Simulation summary

formula; system; functional; remark; quadrupole coupling C_Q of ¹⁷O [MHz]; field-gradient asymmetry η
reduced-density amorphous InGaZnO4 (ρ = 4.75 g cm⁻³); "O atom (bonded to 1 In, 1 Ga and 2 Zn; 3.48 Å from the defect) at an O vacancy (charge +2; the missing O was bonded to 2 Ga and 1 Zn; nearest metals Ga at 2.5 Å, Ga at 2.9 Å, Zn at 3.0 Å, Ga at 3.6 Å and In at 3.8 Å)"; r²SCAN; "such values missed their lab check; a learned potential made the glass"; 3.44; 0.46